DFT results

monoclinic hafnium dioxide, nearest-neighbor In(Hf)–La(Hf) pair, charge -1, spin 1/2, about C1 symmetry, nucleus: O with 3 Hf at 2.05 to 2.13 Å, 2.74 Å from the atom with the most spin by HSE06 (remark: this charge is never the stable one) → ¹⁷O HFC principal value A_ii (lowest in magnitude) -0.73 MHz, intermediate-magnitude principal value of the ¹⁷O hyperfine tensor -0.84 MHz, ¹⁷O principal hyperfine coupling constant (largest in magnitude) -11.1 MHz, core-polarization contribution to the ¹⁷O isotropic hyperfine coupling constant 2.70 MHz
H diffusion along the Σ11 (113)[1-10] symmetric tilt grain boundary in fcc Cu by r²SCAN (remark: this method missed its lab check) → substitutional hydrogen energy relative to the most stable hydrogen state there 0.80 eV, energy of interstitial H above the most favourable H configuration there 0.00 eV
amorphous gallium zinc oxide with an atomic Ga:Zn ratio of 1:1, Zn atom (bonded to 4 O; 3.64 Å from the defect) at interstitial H (charge -1; as H on metal; nearest metals Ga at 1.5 Å, Zn at 2.1 Å, Ga at 2.7 Å, Zn at 2.9 Å and Ga at 3.1 Å) by LAK on r²SCAN geometries (remark: such values missed their lab check; a learned potential made the glass; usually not the lowest form at this charge) → nuclear quadrupole coupling constant C_Q of ⁶⁷Zn -20.1 MHz
α-cristobalite SiO2(101) with 4.9 single silanols per nm², reaction O-SiHMe2* + NH3 → O-SiMe2(NH2)* + H2 (co-reactant's ligand exchange; following O-H* + SiH2Me2 → O-SiHMe2* + H2; the grafted Si is bonded to one O of the surface), 1.63 nm² cell by r²SCAN+rVV10 (remark: not checked against measurements) → ΔE_ads of the pre-reaction complex (negative when bound) -0.77 eV, net energy change from isolated reactants to isolated products -0.94 eV, ΔE_rxn from separated reactants to products still adsorbed on the surface -1.01 eV, desorption energy E_des of the gaseous product 0.06 eV
A-lanthanum(III) oxide, Fe(La) defect by r²SCAN → Fe local moment for q = -2 (PAW sphere) 3.02 μ_B, Fe local moment for q = -3 (PAW sphere) 2.65 μ_B
zinc-blende gallium(III) phosphide (F-43m, cubic), Ta(Ga) defect, charge 0, spin 1, about Td symmetry, nucleus: Ta with 4 P at 2.42 to 2.43 Å, part of the defect and with the most spin by DD-PBE0 on HSE06 geometries → net spin within the atom's Voronoi cell 1.298 electrons
tetragonal BaTiO3 (P4mm), Si on O's site, on the 1b site with 2 Ti neighbours at a mean 2.05 Å by DD-RSH-CAM (remark: the perfect host is probably unstable at 0 K; a lower state may be missing) → trap level E_t − E_v (2+/+) 3.71 eV, trap depth E_c − E_t (2+/+) 0.61 eV
a-In-Ga-Zn-O (In:Ga:Zn = 5:1:3) containing an O_i defect, E_F = E_CBM, μ = ½E(O2) by HSE06 (remark: a learned potential made the glass; not checked against measurements, and a related check on crystals missed) → standard deviation of the defect formation energy across sites (q = -2) 0.38 eV
amorphous oxide with a metal composition of In:Ga:Zn = 1:2:1, O atom (neighbours Ga at 1.81 Å (which has 4 O), Ga at 1.86 Å (4 O), In at 2.25 Å (4 O); 2.67 Å from the defect) at an O vacancy holding one H (charge -1; as H on metal; the missing O was bonded to 1 In, 1 Ga and 1 Zn; nearest metals Zn at 1.7 Å, Ga at 1.9 Å, In at 2.6 Å, Ga at 3.0 Å and Ga at 3.4 Å) by HSE06 on r²SCAN geometries (remark: such values missed their lab check; a learned potential made the glass; it may ionize in a larger cell; metals trap two of the electrons, and in HSE06 such forms are almost never as stable as charge +1) → ¹⁷O C_Q 5.83 MHz, asymmetry parameter η of the electric field gradient tensor 0.59
c-boron nitride, nearest-neighbor C(B)–Mg(B) pair, C1-symmetric defect with net charge -2 by r²SCAN → ⟨d(C–N)⟩ over 2 N neighbors of the defect C 1.429 angstrom, net μ_spin 0 μ_B
HfZrO4 (Pc), N on O's site, on the O site with 2 Hf + 2 Zr neighbours at a mean 2.19 Å, net spin 1 μB at charge +4 and 0 μB at charge +3 by HISS (remark: it has rearranged away from the named sites; one charge is never the lowest (negative U); such values missed their lab check) → E_em for electron capture at q = +4 (vertical, if radiative) 3.23 eV, E_opt (vertical), electron photoionization to the conduction band from charge +3 6.37 eV
the reaction Ru(acac)2(CO)2* → Ru(CH3C(O)CHC(CH2)O)(acac)(CO)2* + H* on Ru(0001) precovered with 5.7 NH per nm², 1.59 nm² cell, acac: acetylacetonate by harmonic transition-state theory on r²SCAN+rVV10//rev-vdW-DF2 (remark: the same calculation in rev-vdW-DF2 missed its lab check on clean surfaces' barriers; any barrier to entering the layer is left out; may be too fast, as any rise to the separated fragments isn't counted) → log10 of the reactive sticking probability at 300 °C, assuming no blocking by the layer 0.0